Simulation summary

Within PBEsol on HSE06 geometries, the vacancy–Zr complex (V(O)–Zr(Hf)) in m-hafnia (charge +1, spin 1/2, on the O site with 3 Hf at a mean 2.08 Å, about C1 symmetry, nucleus: Hf with 7 O at 2.05 to 2.25 Å, 3.4 Å from the atom with the most spin) (remark: the isotropic part lacks core polarization) is found to have an isotropic hyperfine coupling constant of ¹⁷⁷Hf of 15.3 MHz and a ¹⁷⁷Hf anisotropic hyperfine parameter b (A∥ = a + 2b) of 0.40 MHz.

Migration of the Ni interstitial in Ta4N5 (space group I4/m) was studied in PBEsol on r²SCAN geometries (remark: not checked against measurements), where its migration energy along [001] equals 5.41 eV, its upper bound on the migration barrier for three-dimensional diffusion equals 5.41 eV and its highest saddle-point energy along the Ni diffusion path relative to bulk Ni equals 7.27 eV.

Si–N bond cleavage by aqueous H2PO4⁻ in the silicon nitride cluster model Si(NHSiH3)2(NH2)-NH2 (3 extra explicit H2O, [etchant] = 1 M, associative pathway) was studied in ωB97M-V/SMD//B3LYP-D4 (remark: this method missed its lab check; ωB97M-V's Si-N barriers are far below those from measured etch rates), where its gas-phase electronic contribution to ΔG‡ at 25 °C equals 4.2 kJ mol⁻¹, its continuum solvation component of the Gibbs free energy barrier at 25 °C equals -38.0 kJ mol⁻¹, its ZPE correction to the activation free energy at 25 °C equals 13.6 kJ mol⁻¹, its thermal enthalpy term ΔH‡_therm of the Gibbs energy of activation at 25 °C equals 0.6 kJ mol⁻¹ and its activation entropy term −TΔS‡ at 25 °C equals 53.0 kJ mol⁻¹.

An F atom (bonded to Xe, and to Ti of the surface) of intact adsorbed XeF2 on hydroxylated anatase TiO2(001), with 4.7 terminal OH per nm² (coverage 0.78 per nm²) was studied in r²SCAN ΔSCF on r²SCAN+rVV10 geometries (remark: its lab check passed, but had no case like this; the real surface's full reconstruction is left out; at best metastable, as a reacted form is lower; less sure, as electrons probably drifted into a level that the hole pulls down), where its F 1s binding energy (referenced to the vacuum level of the adsorbate-free surface, calibrated to one measured line) equals 690.67 eV.

The band of the C-H stretch of CH bonded to two C and Ru (the lower in wavenumber of 2 such; 2 modes per cell) at the reacting site after the step Ru(chd)(CO)3 → Ru(chd)(CO)2* + CO (chd = 1,3-cyclohexadiene) on β-Si3N4(0001) with surface densities of 6.0 nm⁻² for NH2 and 6.0 nm⁻² for NH (1.5 nm² per periodic cell) was studied in r²SCAN+rVV10 (remark: such values missed their lab check in r2SCAN+rVV10; the product may have lower forms), where its harmonic wave number of the lowest-energy mode in the band equals 3103 cm-1 and its upper end of the band's harmonic frequency range equals 3108 cm-1.

Within DFT (PBEsol), the band of the symmetric C-H stretch of CH3 bonded to Si (3 modes per cell) at the reacting site before the step O-SiMe3* + Sn(NMe2)4 → O-Sn(NMe2)3* + SiMe3(NMe2) (earlier: SiMe3(NMe2) binds at O-H and loses NMe2 as HNMe2) on α-cristobalite SiO2(101) surface with 4.9 single silanol groups per nm² (1.6 nm² per periodic cell) (remark: not checked against measurements; rough, from few k-points) is found to have an IR band intensity per simulation cell (sum over both field directions parallel to the surface) of 7.0 km/mol.

Within rev-vdW-DF2, SiCl3F* → SiCl2F* + Cl* on the Ni/Si-terminated NiSi(010) surface (lattice parameters b < a < c) (remark: this method missed its lab check) is found to have a transition-state energy relative to the adsorbed reactant of 0.60 eV and a transition-state energy relative to the gas-phase reactant of 0.22 eV.

Within r²SCAN+rVV10 on rescaled r²SCAN geometries, a F interstitial (F(i)) in vanadium (V) (space group Im-3m) (F absorbed from F2 gas into its preferred site, coordinated to 6 V) (remark: not checked against measurements; run without spin, though r2SCAN would give the crystal moments) is found to have a heat of solution without zero-point correction of -2.59 eV and an energy of solution corrected for zero-point vibrations using r2SCAN frequencies of -2.55 eV.